First-principles data

Ba2Cu2USe5 [C2/m]
functional: r2SCAN+rVV10 and PBEsol+U
highest polar longitudinal frequency: 223 cm-1